| Compound | System | Method | Remark | Ionisation energy (polarization's positive face) [eV] | Ionisation energy (polarization's negative face) [eV] | Electron affinity (polarization's positive face) [eV] | Electron affinity (polarization's negative face) [eV] | Computed band gap (counting any surface states) [eV] |
|---|---|---|---|---|---|---|---|---|
| a free-standing (001) film of 4 cation layers cut from polar orthorhombic (Pca21) HfO2 | polar axis c, with 2 × (O replaced by 2 F) on each face per 26 Å² cell, faces named by its polarization as cut | HSE06 on r²SCAN+rVV10 geometries | not checked against measurements; the film left that phase as it relaxed, and what it became depends on the search; the k-mesh can miss a band edge | 8.57 | 8.57 | 2.49 | 2.49 | 6.08 |